DFT results

0.781 at.% Pb-substituted Ge (Fd-3m, impurity density 3.4×10²⁰ cm⁻³), neutral dopants in a periodic supercell, lattice constants fixed at the undoped r2SCAN values, -43m site symmetry | r²SCAN (remark: not checked against measurements) | mean nearest-neighbor distance of Pb: 2.632 Å | displacement of Pb from the lattice site: 0.00 Å | mean nearest-neighbor distance of the replaced atom in the undoped host: 2.458 Å